{"compound": "sapphire (Al2O3)", "system": "interstitial Fe atom, charge -1, spin 1/2, about C1 symmetry, nucleus: Al with 6 O at 1.73 to 2.02 Å, 4.49 Å from the atom with the most spin", "method": "HSE06", "remark": "this charge is never the stable one; the isotropic part lacks core polarization", "isotropic ²⁷Al HFCC [MHz]": -18.9, "²⁷Al dipolar hyperfine coupling b (A_∥ = a_iso + 2b) [MHz]": -0.58}
{"compound": "wurtzite AlN", "space_group": "P63mc", "system": "N-site As, charge +1, spin 1/2, about C3v symmetry, nucleus: Al with 4 N at 1.88 to 1.90 Å, 3.61 Å from the atom with the most spin, mean of 6 alike", "method": "PBEsol on HSE06 geometries", "remark": "the isotropic part lacks core polarization", "isotropic ²⁷Al HFCC [MHz]": -1.87, "²⁷Al dipolar hyperfine coupling b (A_∥ = a_iso + 2b) [MHz]": 0.27}